1. Ti4MoC5 (#166), dilute Sr solute: r²SCAN E_sol(Sr_Mo) 4.92 eV, Mo-site substitutional solution enthalpy of Sr at solute saturation 5.21 eV, Sr_Mo defect relaxation volume ΔV_rel 12.3 Å³